- InGaZnO4 (amorphous), Zn atom (bonded to 4 O; 3.47 Å from the defect) at an O vacancy (charge 0; the missing O was bonded to 2 Ga and 2 Zn; nearest metals Ga at 1.4 Å, Zn at 1.6 Å, Zn at 2.3 Å, Ga at 2.4 Å and Zn at 3.5 Å): LAK on r²SCAN geometries (remark: such values missed their lab check; a learned potential made the glass) ⁶⁷Zn quadrupolar coupling constant C_Q -18.0 MHz